Computed values

PbLa₂Sb₂Te₂Se (No. 129) was studied in DFT-PBEsol, where its mean atomic volume equals 29.6 Å³ per atom.
Within DFT-r2SCAN, VNi₂Bi (No. 139) is found to have a mean atomic volume of 17.6 Å³ per atom.